| Compound | Symmetry | System | Functional | Remark | Result |
|---|---|---|---|---|---|
| HfZrTi2Ni4Ge4 | Pm | - | hybrid DFT (HSE06) | - | D_calc 7.891 g/cm³; mean nearest-neighbour (NN) spacing 2.424 Å; cell parameter a 7.001 Å; b lattice parameter 4.043 Å; length of lattice vector c 7.021 Å; conventional-cell β 109.4 ° |
| orthorhombic Cl8CuPdSr2 | Fmmm | - | DFT (PBEsol) | not the ground state | mean atomic volume 24.4 Å³ per atom |
| Sc3Ti3Ru2Al4 | I4/mmm | +2.25% shear strain between [100] and [001] | DFT (r2SCAN) | - | lowest zone-center optical phonon frequency (negative if imaginary) 126.3 cm⁻¹ |
| orthorhombic CoO6Pt3 | Cmmm | under an applied pressure of 8 GPa | vdW-DF2 | not the ground state | highest spin magnetic moment among all atomic sites 2.571 Bohr magnetons |
| rhombohedral MgPb2Te4Zn | R3m | - | hybrid DFT (HSE06) | - | formation energy -0.52 eV per atom |
| orthorhombic GaNiZn | Amm2 | - | hybrid DFT (HSE06) | - | theoretical bandgap 0.00 eV |
| Pb2Ti3O8 | C2/m | - | hybrid DFT (HSE06) | - | theoretical bandgap 2.91 eV |
| Cu2ZrSe3 | C2/m | - | DFT (PBEsol) | doubtful: the gap is so narrow that the bands may be inverted | average electron effective mass 0.89 m0 |